DFT results

When tetragonal GaCoZr₄ (P4/mcc) is calculated with r2SCAN, the density of states within about 0.4 eV of the Fermi level is 1.190 states/eV per atom.

We ran HISS on triclinic Ag₆Au₂Mn (P1̄) (uniaxial strain ε = +2% along [100]) and found that its density of states within about 0.2 eV of the Fermi level is 0.238 states/eV per atom, its spin polarisation near the Fermi level is -5.94 % and its largest spin moment on one atom is 4.635 μB.

We ran rev-vdW-DF2 on trigonal WHf₂S₂Se₄ (P3m1) (uniaxial strain ε = -2.4% along [11̄00]) and found that its energy relative to the unstrained cell is 4.209 meV/atom and its uniaxial stress, positive in tension is -1.917 GPa.

We ran MS-B86bl on HfNbS3Te (P3m1) (+0.75% uniaxial strain along [1-100]) (remark: doubtful) and found that its density of states within about 0.2 eV of the Fermi level is 0.525 states/eV per atom.

When rhombohedral AlNi₂PtSc₄ (R3̄m) is calculated with r2SCAN, the density is 6.263 g/cm³, the mean distance to the nearest neighbour is 2.739 Å, the lattice constant a is 4.572 Å, the lattice constant c is 22.81 Å and the mean distance from the Al site to its 14 nearest neighbours is 2.962 Å.

We ran HSE06 on ZrNbCN (Pmma) and found that its density of states within about 0.2 eV of the Fermi level is 0.160 states/eV per atom.

We ran MS2 on tetragonal ZnMg₂Ge₂O₇ (P4̄2₁m) and found that its calculated smallest direct gap is 2.601 eV.

We ran r2SCAN on orthorhombic GaAlIn₂Zr₄ (Cmmm) (under biaxial strain of +1% in the (001) plane) and found that its calculated band gap is 0.0 eV.

We ran HSE06 on trigonal Al₆Cu₃Ag (P3m1) and found that its lowest optical phonon at the zone centre (negative if imaginary) is 66.64 cm⁻¹.

We ran HSE06 on trigonal W₂Sn₂S₃Se₅ (P3m1) (remark: doubtful: it includes the strain energy of another functional's geometry) and found that its formation energy is -0.3 eV per atom.

When tetragonal Ni₃Pd₃GeSi₅ (P4mm) (under uniaxial strain of -3.6% in the [110] direction, other dimensions fixed) is calculated with HSE06, the calculated band gap is 0.0 eV.

We ran PBEsol on Ta2WMo6 (C2/m) (-2% uniaxial strain along [001]) and found that its calculated band gap is 0.0 eV.

When cubic Ti₇Te (Fm3̄m) (3 GPa) is calculated with r2SCAN, the lattice constant a is 8.169 Å, the density is 5.637 g/cm³, the mean distance to the nearest neighbour is 2.888 Å, the shortest distance from Te to its first shell of neighbours is 2.888 Å, the longest distance from Te to its first shell of neighbours is 2.888 Å and the change in volume is -2.411 %.

When CuIn3Bi3 (Fmm2) is calculated with HSE06, the density of states within about 0.2 eV of the Fermi level is 0.412 states/eV per atom.

We ran HSE06 on Cd3Be5S4Se4 (P3m1) (at 8 GPa) and found that its calculated band gap is 1.5 eV.

When cubic SnTi₃ (Pm3̄m) is calculated with LDA (remark: doubtful), the mean Fermi velocity is 1.997 10⁵ m/s.